DFT results

- tBuCOOH adsorbed on bare TiN(100), coverage 0.86 per nm², intact: r2SCAN+rVV10 (remark: at best metastable, as a reacted form is lower in r2SCAN+rVV10) shortest O-Ti bond length between adsorbate and surface 1.98 angstrom, shortest C-N bond length between adsorbate and surface 1.48 angstrom, largest adsorption-induced change in C-O bond length 0.199 angstrom, largest change in C-C bond length on adsorption 0.033 angstrom, largest adsorption-induced change in C-H bond length 0.010 angstrom
- H2O adsorbed on bare C54-TiSi2(001), coverage 0.64 per nm², intact: optB88-vdW (remark: the thin slab distorts; the surface is metastable, as it has a lower form) shortest O-Ti bond length between adsorbate and surface 2.22 angstrom
- acetylacetone (enol) adsorbed on bare rutile TiO2(110), adsorbed without dissociation, 0.87/nm²: r2SCAN+rVV10 (remark: at best metastable, as a reacted form is lower in r2SCAN+rVV10) shortest O-Ti bond length between adsorbate and surface 2.16 angstrom, largest adsorption-induced change in O-H bond length -0.026 angstrom, largest adsorption-induced change in C-O bond length 0.024 angstrom, largest change in C-C bond length on adsorption -0.015 angstrom
- H<sub>2</sub>O on clean Ti(0001), adsorbed without dissociation, 0.84/nm²: rev-vdW-DF2 (remark: the program warned about an electronic state; at best metastable, as a reacted form is lower in r2SCAN+rVV10) shortest O-Ti bond length between adsorbate and surface 2.15 angstrom